Calculated properties

With HSE06, we obtain for Pb substituting for Sn (PbSn) in SnRu2U2 (P4/mbm) (1 in 6) (remark: doubtful: it includes the strain energy of another functional's geometry) a substitutional energy of 0.79 eV.